{"formula": "clean Mo(110) surface", "case": "MoCl5 adsorbed on a full inhibitor layer of butyltrihydroxysilane (bound by Si(nBu)(OH)3 → SiC4H11O3* + ½ H2; 5.2 per nm²), less one molecule per cell,, cell footprint 1.54 nm²", "xc": "transition-state theory on r2SCAN+rVV10", "remark": "not checked against measurements; each molecule is taken to wait as the bound ion; the adsorbed precursor is ionized, so this holds only at about one per cell; the reference layer relaxed to a lower form; with estimated vibrations", "Arrhenius activation energy E_a,des for desorption of the intact molecule, T = 400 °C [eV]": 1.91, "log10 of the prefactor of molecular desorption in s⁻¹ at 400 °C": 16.8, "250 °C rate constant for desorption as the intact molecule, as log10(k/s⁻¹)": -1.6, "400 °C rate constant for desorption as the intact molecule, as log10(k/s⁻¹)": 2.6, "550 °C rate constant for desorption as the intact molecule, as log10(k/s⁻¹)": 5.2}